DFT (PBE) predicts that the (110) surface of Al2PAs [Pmn21] (3.4 Å film) has an electron affinity of 2.90 eV.